Computed values

Q: What does rev-vdW-DF2 give for AlH2(N(CH3)2) adsorbed on Al-terminated Al3Ta(110) (remark: this method missed its lab check on binding energies)?
A: The ΔG of adsorption at 200 °C and a pressure of 10 Pa, harmonic adsorbate model is -1.05 eV, the ΔG of adsorption at 300 °C and a pressure of 10 Pa, harmonic adsorbate model is -0.76 eV and the ΔG of adsorption at 400 °C and a pressure of 10 Pa, harmonic adsorbate model is -0.48 eV.

Task: estimate the PBEsol ΔSCF on r2SCAN geometries result for an N atom (bonded to 5 Ti at 2.07 to 2.25 Å; in the electrode's outer plane) in a stack of amorphous ZrO₂ film with TiN(001) top and bottom electrodes and 5.2 × 10¹⁴ cm⁻² of extra oxygen (remark: atoms' shifts narrowly missed their lab check; one small model of the interface).
Answer: nitrogen 1s photoelectron binding energy Eb below the Fermi level, calibrated to one experimental reference line 396.64 eV, relative N 1s binding energy (mean line inside the electrode set to zero) -0.84 eV, initial-state N 1s CLS (vs. electrode interior average) -0.71 eV and N 1s ΔBE (screening contribution, vs. electrode-interior average) -0.13 eV

Q: What does transition-state theory on HSE06-D3(BJ)//r2SCAN+rVV10 give for the reaction O-Zr(NMe2)3* + O3 → O-Zr(NMe2)2(NMeCH2-OOOH)* (oxidant's insertion; following O-H* + Zr(NMe2)4 → O-Zr(NMe2)3* + HNMe2; the grafted Zr is bonded to two O of the surface) on monoclinic ZrO₂(-111) ALD starting surface with 4.5 bridging hydroxyls (OH) per nm² (periodic surface cell, 1.33 nm²) (remark: not checked against measurements; a higher saddle may lie on the way; a lower path may exist; one determinant describes ozone poorly)?
A: The log10 r (r in s⁻¹ per free site), from the gas phase at 1 Torr and 400 °C is 4.0.

Q: What does HSE06 on r2SCAN geometries give for an H atom (neighbours Ga at 1.58 Å (which has 4 O), Ga at 1.99 Å (4 O); nearest O at 2.18 and 2.37 Å; H at 2.09 Å) at an O vacancy holding two H (charge 0; as two H on metals; the missing O was bonded to 3 Ga; nearest metals Ga at 2.0 Å, Ga at 2.0 Å, Ga at 2.5 Å, Ga at 3.2 Å and Ga at 3.6 Å) in indium gallium oxide (amorphous, 1 In per 5 Ga) (remark: such values missed their lab check, which had only other elements; a learned potential made the glass)?
A: The NQCC C_Q for ²H is 0.095 MHz and the quadrupolar asymmetry parameter ηQ is 0.02.

Task: estimate the ωB97M(2)//PBE0-D3(BJ) result for the gas-phase reaction Bi(NiPr2)3 → Bi(NiPr2)2 + NiPr2 (remark: not checked against measurements).
Answer: ΔH_diss(298 K) of the bond 164.3 kJ/mol

Task: estimate the DD-r2SCAN result for copper on the silicon site (CuSi) in sinoite (disilicon dinitride oxide) (ground-state configuration in each charge state) (remark: not checked against measurements).
Answer: relaxation volume ΔV_rel of the -3 charge state, Fermi energy at the valence band edge 16.9 Å³, relaxation volume for q = -3, EF at the CBM -13.5 Å³, slope of defect formation energy vs. (001) biaxial tensile strain, charge state -3, Fermi level at VBM -274 meV/% and dE_f/dε (uniaxial stress ∥ [100], tensile ε > 0, q = -3, EF = E_VBM) -156 meV/%

Task: estimate the PBE0-D3(BJ)//ωB97X-D3(BJ) result for the gas-phase dissociative ionization e⁻ + THF → C4H7O⁺ (SMILES [CH]1CCCO1) + H + 2 e⁻ (parent molecule: tetrahydrofuran).
Answer: minimum energy thermochemically required for the reaction at 0 K 10.03 eV

Task: estimate the LAK on r2SCAN geometries result for an O atom (bonded to 1 In and 2 Ga; to 2 In and 2 Ga without the defect; 2.25 Å from the defect) at an O vacancy holding one H (charge +1; as H on metal; the missing O was bonded to 1 In and 2 Ga; nearest metals Ga at 1.9 Å, Ga at 2.1 Å, In at 2.3 Å, Zn at 2.8 Å and Zn at 3.1 Å) in InGaZnO₄ in the amorphous state (remark: such values missed their lab check; a learned potential made the glass; includes a lasting rearrangement of the glass).
Answer: ¹⁷O QCC (C_Q) 4.85 MHz